DFT results

crystal & space group & system & theory & remark & substitution energy [eV] \\
\hline
ZnSrO2 & #33 & H substitutional on O (H_O) (site 1 of 2), substituted fraction x = 1/16 & GAM & doubtful: it includes the strain energy of another functional's geometry & 5.15 \\
Cu2GeSe3 & #157 & Si substitutional on Ge (Si_Ge), substituted fraction x = 1/6 & DFT-HSE06 & - & -0.32 \\
GaCuNiSr & #160 & Li substitutional on Cu (Li_Cu), substituted fraction x = 1/8 & DFT-PBEsol & - & 0.15 \\
Al4In2AsSb5 & #1 & Mg substitutional on In (Mg_In) (next to 1 As and 3 Sb), substituted fraction x = 1/4 & GAM & doubtful: it includes the strain energy of another functional's geometry & 0.54 \\
Zn3S2Se & #186 & Te substitutional on S (Te_S) (site 1 of 2), substituted fraction x = 1/16 & r2SCAN+SOC & doubtful: it includes the strain energy of another functional's geometry & 1.27 \\
Hg2CdS2Se & #36 & P substitutional on S (P_S), substituted fraction x = 1/12 & DFT-PBEsol & - & 1.51 \\
MgPb7Se8 & P-1 & In substituting for Pb (site 3 of 4), 1 in 14 & DFT-r2SCAN & - & 0.57 \\
Al2GaIn3N6 & #5 & Zn substitutional on Al (Zn_Al), substituted fraction x = 1/8 & r2SCAN+rVV10 & - & 4.51 \\
Sc2H2ClBr3 & #156 & Te substitutional on Br (Te_Br) (site 3 of 3), substituted fraction x = 1/12 & optB88-vdW & doubtful: it includes the strain energy of another functional's geometry & 3.09 \\
stannite CdCu2SiTe4 & #121 & Mn substitutional on Cu (Mn_Cu), substituted fraction x = 1/8 & DFT-PBEsol & - & 1.05 \\
Ta4SrO11 & #182 & Na substitutional on Ta (Na_Ta) (site 1 of 2), substituted fraction x = 1/8 & MACE-MPA-0+D3(BJ) (machine-learned potential) & - & 12.97 \\
β′-Mg9Si5 & - & Au substitutional on Si (Au_Si) (site 3 of 3), substituted fraction x = 1/10 & TM & doubtful: it includes the strain energy of another functional's geometry & -0.26 \\
Fe5Si3 & #193 & Ir substitutional on Si (Ir_Si), substituted fraction x = 1/12 & MACE-MPA-0 (machine-learned potential) & - & 2.06 \\
PtZr2Si2 & #12 & Ti substitutional on Zr (Ti_Zr), substituted fraction x = 1/14 & DFT-r2SCAN & - & 0.73 \\
cubic La2O3 & - & Sr substitutional on La (Sr_La) (site 1 of 2), substituted fraction x = 1/16 & DFT (LDA) & doubtful: it includes the strain energy of another functional's geometry & 3.71 \\
MoHfAs & #157 & Sn substitutional on As (Sn_As) (9-fold site), substituted fraction x = 1/9 & BEEF-vdW & doubtful: it includes the strain energy of another functional's geometry & 1.83 \\